With optB88-vdW, we obtain for Ge2SSe (R-3m) a Voigt–Reuss–Hill shear modulus of 44.05 GPa, a polycrystalline Young's modulus (Hill) of 105.7 GPa, a stiffness matrix element C11 of 113.8 GPa, a stiffness matrix element C12 of 25.01 GPa and a stiffness matrix element C13 of 37.57 GPa.
Calculations on Ga2Al2SiO8 (Cm) with r2SCAN meta-GGA yield an electron effective mass m* of 0.38 m_0.